| crystal | system | theory | remark | Ga 1s binding energy shift without final-state effects, relative to the Ga average in the defect-free film [eV] | initial-state contribution to the Ga 1s binding energy shift, referenced to the same atom with no defect present [eV] |
|---|---|---|---|---|---|
| amorphous Ga-Zn oxide (Ga:Zn = 5:1) | Ga atom (bonded to 4 O and 1 H; to 5 O without the defect; 1.74 Å from the defect) at interstitial H (charge -1; as H on metal; nearest metals Zn at 1.7 Å, Ga at 1.7 Å, Zn at 2.5 Å, Ga at 2.9 Å and Ga at 3.1 Å) | DFT (r2SCAN) | not checked against measurements; a learned potential made the glass; usually not the lowest form at this charge; without the cell's charged background, about 0.2 eV higher per unit of positive charge; with the core hole its sign may differ | -0.40 | -0.46 |
| a-In-Ga-O (cation ratio In:Ga = 2:1) | Ga atom (bonded to 6 O; 3.80 Å from the defect) at an O vacancy (charge 0; the missing O was bonded to 4 In; nearest metals In at 1.6 Å, In at 2.2 Å, In at 2.2 Å, In at 2.6 Å and In at 3.6 Å) | DFT (r2SCAN) | not checked against measurements; a learned potential made the glass; with the core hole its sign may differ | -0.21 | 0.09 |
| amorphous multicomponent oxide with In, Ga and Zn cations in a mole ratio of 2:3:1 | Ga atom (neighbours O at 1.82, 1.86, 1.88 and 1.91 Å; nearest metal Zn at 2.98 Å; 2.56 Å from the defect) at interstitial H (charge +1; as a hydroxyl; nearest metals Ga at 2.4 Å, Ga at 2.5 Å, Ga at 2.6 Å, In at 2.8 Å and Zn at 2.8 Å) | DFT (r2SCAN) | not checked against measurements; a learned potential made the glass; without the cell's charged background, about 0.2 eV higher per unit of positive charge; with the core hole its sign may differ | 0.25 | 0.35 |
| a-In-Ga-O (cation ratio In:Ga = 1:5) | Ga atom (neighbours O at 1.79, 1.85 and 2.00 Å; H at 1.52 Å; nearest metal Ga at 3.18 Å; 1.52 Å from the defect) at an O vacancy holding one H (charge -1; as H on metal; the missing O was bonded to 1 In and 2 Ga; nearest metals Ga at 1.8 Å, In at 2.1 Å, Ga at 2.1 Å, Ga at 3.4 Å and Ga at 3.6 Å) | DFT (r2SCAN) | not checked against measurements; a learned potential made the glass; metals trap two of the electrons, and in HSE06 such forms are almost never as stable as charge +1; without the cell's charged background, about 0.2 eV higher per unit of positive charge; with the core hole its sign may differ | -0.78 | -0.34 |
| amorphous multicomponent oxide with In, Ga and Zn cations in a mole ratio of 1:4:1 | Ga atom (bonded to 4 O; 3.16 Å from the defect) at an O vacancy holding two H (charge +2; as one H on metal and a hydroxyl; the missing O was bonded to 1 In, 1 Ga and 2 Zn; nearest metals Zn at 1.9 Å, Zn at 2.0 Å, Ga at 2.2 Å, In at 2.4 Å and Ga at 3.5 Å) | DFT (r2SCAN) | not checked against measurements; a learned potential made the glass; the structure isn't a minimum in HSE06; without the cell's charged background, about 0.2 eV higher per unit of positive charge; with the core hole its sign may differ | -0.05 | -0.03 |
| amorphous Ga-Zn oxide (Ga:Zn = 1:1) | Ga atom (bonded to 4 O; to 5 O without the defect; 2.10 Å from the defect) at an O vacancy holding one H (charge +1; as H on metal; the missing O was bonded to 1 Ga and 3 Zn; nearest metals Zn at 2.0 Å, Zn at 2.0 Å, Ga at 2.1 Å, Zn at 2.1 Å and Ga at 3.2 Å) | DFT (r2SCAN) | not checked against measurements; a learned potential made the glass; without the cell's charged background, about 0.2 eV higher per unit of positive charge; with the core hole its sign may differ | 0.00 | 0.27 |
| a-Ga-Zn-O (cation ratio Ga:Zn = 2:1) | Ga atom (bonded to 4 O; 3.74 Å from the defect) at an O vacancy (charge 0; the missing O was bonded to 2 Ga and 1 Zn; nearest metals Ga at 1.5 Å, Ga at 1.6 Å, Zn at 3.3 Å, Ga at 3.3 Å and Ga at 3.5 Å) | DFT (r2SCAN) | not checked against measurements; a learned potential made the glass; with the core hole its sign may differ | -0.08 | -0.27 |
| amorphous Ga2O3 | Ga atom (bonded to 5 O; to 4 O without the defect; 3.51 Å from the defect) at an O vacancy (charge +2; the missing O was bonded to 3 Ga; nearest metals Ga at 1.9 Å, Ga at 2.4 Å, Ga at 2.7 Å, Ga at 3.0 Å and Ga at 3.2 Å) | DFT (r2SCAN) | not checked against measurements; a learned potential made the glass; without the cell's charged background, about 0.2 eV higher per unit of positive charge; with the core hole its sign may differ | 0.39 | 0.30 |
| InGaZnO₄ (amorphous, quench rate = 3 K/ps) | Ga atom (neighbours O at 1.81, 1.84, 1.85 and 1.91 Å; nearest metal In at 3.10 Å; 2.43 Å from the defect) at interstitial H (charge +1; as a hydroxyl; nearest metals Ga at 2.4 Å, Zn at 2.5 Å, In at 2.9 Å, Zn at 3.0 Å and Ga at 3.3 Å) | DFT (r2SCAN) | not checked against measurements; a learned potential made the glass; without the cell's charged background, about 0.2 eV higher per unit of positive charge; with the core hole its sign may differ | 0.41 | 0.23 |